DFT results

Sc$_{3}$AsSe$_{2}$ in C2/m by DFT (PBEsol) → cell volume per atom 19.7 Å³/atom
NiAlP in F$\bar{4}$3m, (110) face, t$_{film}$ = 7.7 Å by DFT (r2SCAN) → computed E$_{g}$ 0.00 eV
FePt$_{5}$ in P$\bar{6}$2m by r2SCAN+rVV10 → electronic density of states near the Fermi level (within about 0.4 eV) 0.853 states/eV per atom, spin polarization ratio near the Fermi energy -19.05 %, maximum spin magnetic moment on a single atom 3.545 μB
MgSc$_{6}$HfN$_{8}$ in C2/m, neutral lithium at an interstitial site, calculated in a cell of 48 atoms by DFT (r2SCAN) → maximum host-atom displacement Δr$_{max}$ 0.345 angstrom
Pd6CuBi in P4/mmm, Pb substituting for Bi, 1 in 4 by SG4 → electronic density of states near the Fermi level (within about 0.4 eV) 0.955 states/eV per atom
Hf$_{2}$VTa$_{2}$C$_{5}$ in Cm by DFT (PBEsol) → cell volume per atom 11.0 Å³/atom
Cu$_{2}$STe in I$\bar{4}$2d, (110) face, t$_{film}$ = 3.9 Å by DFT-LDA → electronic density of states near the Fermi level (within about 0.2 eV) 0.902 states/eV per atom
Ba$_{2}$Pt$_{6}$GaAs in R$\bar{3}$m by DFT (PBEsol) → electronic density of states near the Fermi level (within about 0.4 eV) 0.404 states/eV per atom
PbSbO$_{2}$I in Cmcm, (100) face, t$_{film}$ = 5.7 Å by DFT (r2SCAN) → E$_{vac}$ − E$_{VBM}$ 6.40 eV
InO (indium(II) oxide) in I4/mmm, lead-on-indium substitution, x_Pb = 25% by DFT (r2SCAN) → lattice constant a 3.996 angstrom, lattice parameter c 10.00 angstrom, average of the 4 shortest interatomic distances from the doping site 2.307 angstrom, volume change per atom 9.668 %
SrMg$_{4}$ in I4/m, (101) face, t$_{film}$ = 12.8 Å by hybrid DFT (HSE06) → computed E$_{g}$ 0.00 eV
Y4CoAg in C2/c by DFT (PBEsol) (remark: without LO-TO splitting) → highest optical phonon frequency at Γ 203 cm^-1
RbNa2SbO4 in I-42m, (100) surface, 8.9 Å film by DFT (r2SCAN) → E$_{vac}$ − E$_{VBM}$ 6.54 eV
BaCa$_{2}$Zn$_{2}$Ga$_{2}$ in R$\bar{3}$m, (11$\bar{2}$0) face, t$_{film}$ = 4.5 Å by DFT (PBEsol) → specific surface energy 0.70 J/m^2
Rh2Al3 in P-3m1, (0001) surface, 10.2 Å film by hybrid DFT (HSE06) → computed E$_{g}$ 0.00 eV
Zr2TiRuN4 in P2_1/m, #11, (010)-oriented surface, t_film = 8.0 Å by DFT (PBEsol) → electronic density of states near the Fermi level (within about 0.2 eV) 0.373 states/eV per atom
MgTaRuCo in F$\bar{4}$3m, neutral tantalum vacancy, 32-atom simulation cell, with respect to the elemental phases by DFT (r2SCAN) (remark: doubtful: it includes the strain energy of another functional's geometry) → defect formation energy 4.90 eV
Zr$_{3}$GeN in Cmcm by r2SCAN+SOC → electronic density of states near the Fermi level (within about 0.4 eV) 0.427 states/eV per atom
Cu3Ag3Sn2Sb2 in Pm by DFT (r2SCAN) (remark: doubtful) → electronic density of states near the Fermi level (within about 0.4 eV) 0.373 states/eV per atom
YSc$_{4}$In$_{3}$N$_{8}$ in P2/m, neutral scandium vacancy (site 2 of 2), 32-atom simulation cell, with respect to the elemental phases by DFT (r2SCAN) → defect formation energy 9.68 eV
NiBi$_{2}$O$_{6}$ in Pnnm, neutral nickel vacancy, 36-atom simulation cell, with respect to the elemental phases by hybrid DFT (HSE06) (remark: doubtful: it includes the strain energy of another functional's geometry) → defect formation energy 5.54 eV
Sr2Au2Bi in P4/mbm by HSEsol+SOC → computed E$_{g}$ 0.00 eV
La$_{8}$IrPt$_{5}$ in I$\bar{4}$, neutral platinum on the lanthanum site (next to 3 Pt), 28-atom simulation cell, with respect to the elemental phases by DFT (r2SCAN) → defect formation energy 0.86 eV
Cu3Au-type TiPt$_{3}$, iron-on-titanium substitution, substituted fraction x = 1/8 by DFT (PBEsol) (remark: doubtful) → ΔE$_{sub}$ 2.36 eV